harmonic transition-state theory on r2SCAN+rVV10//rev-vdW-DF2 predicts that the elementary step O$_2$* → 2O* on Ru(0001) in the presence of 5.9 CO* per nm² (1.02 nm² cell) (remark: the same calculation in rev-vdW-DF2 missed its lab check on clean surfaces' barriers; any barrier to entering the layer is left out; no saddle, as the path falls straight to the products) has a log10 of the reactive sticking probability at 300 °C, assuming no blocking by the layer of 0.0.
harmonic transition-state theory on RPBE//rev-vdW-DF2 predicts that (CH$_3$)$_3$CNH$_2$* → CH$_3$C(CH$_2$)(CH$_3$)NH$_2$* + H* on Ir(111) precovered with 2.9 CH$_2$CHCH$_2$/nm² (1.03 nm² cell) (remark: any barrier to entering the layer is left out; may be too fast, as any rise to the separated fragments isn't counted) has a log10 of the reactive sticking probability at 300 °C, assuming no blocking by the layer of -21.0.
harmonic transition-state theory on r2SCAN+rVV10//rev-vdW-DF2 gives the elementary step Mo((CH$_3$)$_3$CN)2Cl$_2$* → Mo(CH$_3$C(CH$_2$)(CH$_3$)N)((CH$_3$)$_3$CN)Cl$_2$* + H* on an O-precovered (11.4 nm⁻²) Mo(110) slab (1.75 nm² cell) (remark: the same calculation in rev-vdW-DF2 missed its lab check on clean surfaces' barriers; the layer has a lower arrangement that the search missed; the barrier may be too high, as the path starts above the reactants' lowest state; the layer rearranges into a higher form than its reference, and a lower one may exist; may be too fast, as any rise to the separated fragments isn't counted) a log10 of the reactive sticking probability at 300 °C, assuming no blocking by the layer of -0.6.
harmonic transition-state theory on optB88-vdW//rev-vdW-DF2 gives HCHO* → HCO* + H* on Rh(111) with 2.5 Me-amd per nm² (1.57 nm² cell, Me-amd: N,N'-dimethylacetamidinate) (remark: the same calculation in rev-vdW-DF2 missed its lab check on clean surfaces' barriers; any barrier to entering the layer is left out) a log10 of the reactive sticking probability at 300 °C, assuming no blocking by the layer of 0.0.